DFT results

Compound & Symmetry & experiment & Functional & Remark & TO phonon at Γ [cm⁻¹] \\
\hline
rock-salt CaS & - & zone-centre TO phonon 229 cm⁻¹ & LAK & - & 227 \\
ZB InP & - & zone-centre TO phonon 9.11 THz, or 304 cm⁻¹ (cubic) & r2SCAN0 & - & 307 \\
CsCl-type CsI & Pm$\bar{3}$m, cubic & zone-centre TO phonon 62 cm⁻¹ (infrared reflectivity oscillator fit) & HSEsol & - & 56.5 \\
wurtzite AlN & P6$_{3}$mc, hexagonal & zone-centre TO phonon 670.8 cm⁻¹ (wurtzite, E1, Raman spectroscopy) & RPBE & the highest polar mode's & 636 \\